| Formula | Functional | Remark | Bond dissociation energy at 0 K [eV] |
|---|---|---|---|
| gas-phase dissociation GeH(OMe)2 → Ge(OMe)2 + H | B2GP-PLYP-D3(BJ)//ωB97X-D3(BJ) | not checked against measurements | 1.02 |
| gas-phase dissociation BMe2(OtBu) → BMe2 + OtBu | PBE0-D3(BJ)//ωB97X-D3(BJ) | not checked against measurements | 5.54 |
| gas-phase dissociation HfCl2(NEt2) → HfCl2 + NEt2 | ωB97M-V//ωB97X-D3(BJ) | not checked against measurements | 3.92 |
| removal of one oxygen atom from an isolated SOF₃ molecule to leave SF₃ | r2SCAN-D4//ωB97X-D3(BJ) | not checked against measurements | 4.22 |